Simulation summary

Q: What does Boltzmann equation in PET-OMat, on a structure that the potential relaxed and DFT didn't give for CsFeSiO<sub>4</sub> (space group Pmc2<sub>1</sub>, no. 26) (temperature: 300) (remark: without scattering by spins)?
A: The b-axis lattice thermal conductivity at 300 K (machine-learned interatomic potential, phonon BTE) is 0.97 W/m-K and the c-axis lattice thermal conductivity at 300 K from the Boltzmann transport equation with a machine-learned potential is 2.46 W/m-K.